Within transition-state theory on rev-vdW-DF2//r2SCAN+rVV10, the reaction [C8H17S]* + MoO2Cl2 → Cl* + [C8H17S]MoO2Cl* at a full inhibitor layer of 1-octanethiol (bound by OctSH → C8H17S* + ½ H2; 5.6 per nm²), less one molecule per cell, on bare TiN(100) (1.78 nm² cell, gas at 10 Pa) (remark: not checked against measurements; from a constrained structure, not a true saddle; in the adsorbed product the ligand only bridges to the surface; other bonds change too; the reference layer relaxed to a lower form; the top may be a constrained point on the way into the layer; the top of the way in, as none of the reaction's own was located; with estimated vibrations) is found to have a log10 of the net turnover frequency in s⁻¹ at 250 °C, neglecting competing reactions of -3.4, a log10 of the net turnover frequency in s⁻¹ at 400 °C, neglecting competing reactions of -2.7 and a log10 of the net turnover frequency in s⁻¹ at 550 °C, neglecting competing reactions of -2.7. Within transition-state theory on ωB97M-V//r2SCAN+rVV10, the reaction [C4H4N]* + Hf(NMe2)4 → NMe2* + [C4H4N]Hf(NMe2)3 (Hf(NMe2)4 = tetrakis(dimethylamido)hafnium) at a full inhibitor layer of pyrrole (bound by pyrrole + OH* → C4H4N* + H2O; 3.3 per nm²), less one molecule per cell, on a-HfO2 (6.7 OH/nm²) (1.19 nm² cell, gas at 10 Pa) (remark: not checked against measurements; from a constrained structure, not a true saddle; one patch of a glass that a learned potential made; the products lie above the transition state; with estimated vibrations) is found to have a log10 of the net turnover frequency in s⁻¹ at 150 °C, neglecting competing reactions of 0.8, a log10 of the net turnover frequency in s⁻¹ at 250 °C, neglecting competing reactions of -0.3 and a log10 of the net turnover frequency in s⁻¹ at 350 °C, neglecting competing reactions of -1.2. Within transition-state theory on optB88-vdW//r2SCAN+rVV10, the reaction [C6H5N]H* + Y(MeCp)3 → [C6H5N]Y(MeCp)2* + MeCpH (Y(MeCp)3 = tris(methylcyclopentadienyl)yttrium) at a full inhibitor layer of aniline (bound by aniline → C6H6N* + ½ H2; 2.7 per nm²) on bare W(110) slab (1.48 nm² cell, gas at 10 Pa) (remark: not checked against measurements; with estimated vibrations) is found to have a log10 of the net turnover frequency in s⁻¹ at 150 °C, neglecting competing reactions of -8.7, a log10 of the net turnover frequency in s⁻¹ at 250 °C, neglecting competing reactions of -7.6 and a log10 of the net turnover frequency in s⁻¹ at 350 °C, neglecting competing reactions of -6.8. Within transition-state theory on ωB97M-V//r2SCAN+rVV10, the reaction O-H* + MoO2Cl2 → O-MoO2Cl* + HCl at a full inhibitor layer of (dimethylamino)dimethyl(3,3,3-trifluoropropyl)silane (bound by SiMe2(C2H4CF3)(NMe2) + H* → SiC5H10F3* + C2H7N; 2.1 per nm²), less one molecule per cell, on amorphous SiO2 with 4.1 OH per nm² (1.45 nm² cell, gas at 10 Pa) (remark: not checked against measurements; one patch of a glass that a learned potential made; the slab has a lower form; with estimated vibrations) is found to have a log10 of the net turnover frequency in s⁻¹ at 250 °C, neglecting competing reactions of -3.0, a log10 of the net turnover frequency in s⁻¹ at 400 °C, neglecting competing reactions of -2.7 and a log10 of the net turnover frequency in s⁻¹ at 550 °C, neglecting competing reactions of -2.5. The reaction Ru(tmm)(CO)3 → Ru(tmm)(CO)2* + CO* (Ru(tmm)(CO)3 = tricarbonyl(trimethylenemethane)ruthenium) at a full inhibitor layer of 1,2-ethanedithiol (bound by ethanedithiol → C2H5S2* + ½ H2; 3.2 per nm²), less one molecule per cell, on bare Ru(0001) (1.57 nm² cell, gas at 10 Pa) was studied in transition-state theory on rev-vdW-DF2//r2SCAN+rVV10 (remark: not checked against measurements; an unconfirmed saddle; other bonds change too; the product can fall back, so it assumes a further step that takes 1 s; with estimated vibrations), where its log10 of the net turnover frequency in s⁻¹ at 150 °C, neglecting competing reactions equals -5.7, its log10 of the net turnover frequency in s⁻¹ at 250 °C, neglecting competing reactions equals -4.6 and its log10 of the net turnover frequency in s⁻¹ at 350 °C, neglecting competing reactions equals -3.9. Within transition-state theory on r2SCAN+rVV10, the reaction CoCp(CO)2 → C7H4CoO2* + H* (by C-H scission; CoCp(CO)2 = dicarbonyl(cyclopentadienyl)cobalt) on bare Cu(111) (0.88 nm² cell, gas at 10 Pa) (remark: this method missed its lab check on sticking probabilities; a structure isn't fully relaxed; assumes that the H is carried off) is found to have a log10 of the net turnover frequency in s⁻¹ at 150 °C, neglecting competing reactions of 0.2, a log10 of the net turnover frequency in s⁻¹ at 250 °C, neglecting competing reactions of 1.5, a log10 of the net turnover frequency in s⁻¹ at 350 °C, neglecting competing reactions of 1.3 and a log10 of the net turnover frequency in s⁻¹ at 450 °C, neglecting competing reactions of 1.1.